Calculations on the Si_Ga defect (site 2 of 4) in rhombohedral ordered In0.2Ga0.8N in R3m (on 1 of 12 sublattice sites) with PET-OMAD-S (machine-learned potential) yield a substitution energy of -1.09 eV.

Calculations on the V_Mn⁰ defect in quaternary Heusler CoFeMnSi (32-atom supercell) with revPBE yield a density of states within about 0.4 eV of the Fermi level of 0.759 states/eV per atom, a spin polarisation near the Fermi level of 29.39 %, a net spin moment of the cell of 31.08 μB and a largest spin moment on one atom of 2.588 μB.

With PET-OMat-S (machine-learned potential), we obtain for rhombohedral AlAs2FeO6 in R3m a bulk modulus of 90 GPa.

With SevenNet-l3i5 (machine-learned potential), we obtain for the Zn_Ga defect (next to 4 As) in tetragonal As2Ga3Sb in I-4m2 (on 1 of 15 sublattice sites) a substitution energy of 0.12 eV.